{"compound": "ScAl5N6", "space_group": "P-4m2", "system": "neutral H interstitial, 48-atom cell, from the pure elements", "method": "vdW-DF-C09", "remark": "doubtful: it includes the strain energy of another functional's geometry", "E_form [eV]": 1.7}
{"compound": "rhombohedral Cu4Ag3", "space_group": "R3, No. 146", "system": "neutral Ag vacancy (VAg), supercell of 28 atoms, under silver-rich conditions", "method": "DFT (LDA)", "remark": "doubtful: it includes the strain energy of another functional's geometry", "E_form [eV]": 1.3}
{"compound": "tetragonal Cu2AgPd3", "space_group": "P4/mmm, No. 123", "system": "neutral Ag vacancy (VAg), 24-atom cell, chemical potentials of the pure elements", "method": "r2SCAN+SOC", "E_form [eV]": 1.7}
{"compound": "monoclinic BiCu4Au8", "space_group": "C2/m, No. 12", "system": "neutral Au vacancy (VAu) (site 2 of 4), 26-atom cell, chemical potentials of the pure elements", "method": "vdW-DF-C09", "remark": "doubtful: it includes the strain energy of another functional's geometry", "E_form [eV]": 1.4}
{"compound": "tetragonal Ti2Zr2HfN5", "space_group": "I4mm, No. 107", "system": "neutral antisite Ti on the Zr sublattice (TiZr) (site 2 of 2), 50-atom cell, chemical potentials of the pure elements", "method": "r2SCAN+SOC", "remark": "doubtful: it includes the strain energy of another functional's geometry", "E_form [eV]": 0.0}
{"compound": "silicon(II) sulfide (SiS)", "system": "neutral antisite S on the Si sublattice (SSi) in a sheet, supercell of 48 atoms, under silicon-rich conditions", "method": "DFT-HSE06", "remark": "doubtful: it includes the strain energy of another functional's geometry", "E_form [eV]": 4.4}
{"compound": "trigonal ZnCd5S4Te2", "space_group": "P3m1, No. 156", "system": "neutral Cd vacancy (VCd) (site 2 of 5), 36-atom cell, chemical potentials of the pure elements", "method": "DFT-r2SCAN", "E_form [eV]": 1.9}
{"compound": "trigonal BiPtBaO6", "space_group": "P312, No. 149", "system": "neutral H in an interstitial position (H_i), 27-atom cell, chemical potentials of the pure elements", "method": "LAK", "remark": "doubtful: it includes the strain energy of another functional's geometry", "E_form [eV]": -1.8}
{"compound": "tetragonal Ga4InAu3Ba2", "space_group": "P-4m2, No. 115", "system": "neutral antisite Ga on the Au sublattice (GaAu) (5-fold site), 30-atom cell, chemical potentials of the pure elements", "method": "DFT (LDA)", "remark": "doubtful: it includes the strain energy of another functional's geometry", "E_form [eV]": 0.2}
{"compound": "tetragonal Ga4Au3IrLa2", "space_group": "P-4m2, No. 115", "system": "neutral Au vacancy (VAu) (5-fold site), 30-atom cell, chemical potentials of the pure elements", "method": "DFT-PBEsol", "E_form [eV]": 1.8}
{"compound": "cubic GaCoRuSi", "space_group": "F-43m, No. 216", "system": "neutral Co vacancy (VCo), 32-atom cell, chemical potentials of the pure elements", "method": "DFT-PBEsol", "E_form [eV]": 1.1}
{"compound": "tetragonal Rh4HfLa2Ge3", "space_group": "P-4m2, No. 115", "system": "neutral Hf self-interstitial (Hf_i), 30-atom cell, chemical potentials of the pure elements", "method": "DFT-PBEsol", "E_form [eV]": 2.9}
{"compound": "orthorhombic VRbSe2", "space_group": "Fddd, No. 70", "system": "neutral Rb vacancy (Vac_Rb), 32-atom cell, chemical potentials of the pure elements", "method": "PET-OMat-S (machine-learned potential)", "E_form [eV]": 1.7}
{"compound": "hexagonal Ni2SrGe", "space_group": "P63/mmc, No. 194", "system": "neutral antisite Ni on the Ge sublattice (NiGe), 32-atom cell, chemical potentials of the pure elements", "method": "DFT (LDA)", "remark": "doubtful: it includes the strain energy of another functional's geometry", "E_form [eV]": 1.8}
{"compound": "tetragonal In4Sb3Se", "space_group": "I-42m, No. 121", "system": "neutral Se vacancy (VSe), 32-atom cell, chemical potentials of the pure elements", "method": "DFT-PBEsol", "E_form [eV]": 0.9}
{"compound": "tetragonal Mo2W5Ta", "space_group": "I4/mmm, No. 139", "system": "neutral Mo vacancy (VMo), 32-atom cell, chemical potentials of the pure elements", "method": "MS-PBEl", "remark": "doubtful: it includes the strain energy of another functional's geometry", "E_form [eV]": 4.3}
{"compound": "tetragonal PdFe3Ti4", "space_group": "P4/mmm, No. 123", "system": "neutral antisite Ti on the Fe sublattice (TiFe) (site 2 of 3), 32-atom cell, chemical potentials of the pure elements", "method": "MACE-MPA-0 (machine-learned potential)", "E_form [eV]": 1.2}
{"compound": "cubic Co3Si", "space_group": "Pm-3m, No. 221", "system": "neutral Si vacancy (VSi), supercell of 32 atoms, under cobalt-rich conditions", "method": "DFT-PBEsol", "E_form [eV]": 3.0}
{"compound": "monoclinic Ag3PdSc3O8", "space_group": "C2/m, No. 12", "system": "neutral O vacancy (VO) (next to 1 Ag, 1 Pd and 2 Sc), 30-atom cell, chemical potentials of the pure elements", "method": "DFT-r2SCAN", "E_form [eV]": 2.3}
{"compound": "orthorhombic Sc4As3Se", "space_group": "Cmmm, No. 65", "system": "neutral Se vacancy (VSe), 32-atom cell, chemical potentials of the pure elements", "method": "DFT-r2SCAN", "E_form [eV]": 4.5}
{"compound": "Ca4Mg3H14", "space_group": "P31m", "system": "neutral Mg-on-Ca antisite (site 2 of 2), 63-atom cell, from the pure elements", "method": "DFT (LDA)", "remark": "doubtful: it includes the strain energy of another functional's geometry", "E_form [eV]": 2.9}
{"compound": "BePbZn6S8", "space_group": "Cm", "system": "neutral Be-on-Zn antisite (site 1 of 6), 32-atom cell, from the pure elements", "method": "DFT-r2SCAN", "E_form [eV]": 0.0}
{"compound": "tetragonal Pd9Cr2Nb", "space_group": "P4/mmm, No. 123", "system": "neutral Pd vacancy (VPd) (site 3 of 4), 48-atom cell, chemical potentials of the pure elements", "method": "DFT-r2SCAN", "E_form [eV]": 1.8}
{"compound": "Ni8InSn2", "space_group": "Immm", "system": "neutral In-on-Sn antisite, 33-atom cell, from the pure elements", "method": "SevenNet-0 (machine-learned potential)", "E_form [eV]": 0.5}